First-principles data

Calculations on the gas-phase dissociation RuO2Br2⁺ → RuOBr2⁺ + O with ωB97M-V//ωB97X-D3(BJ) (remark: not checked against measurements) yield a 0 K dissociation energy of 3.01 eV.